Simulation summary

K2EuGeSe5 [P21/c]
functional: PBEsol
spin moment per Eu atom: 6.71 μB

hexagonal MgEu9B20O41S2 [P63/m, hexagonal]
functional: r2SCANh
spin moment per Eu atom: 6.41 μB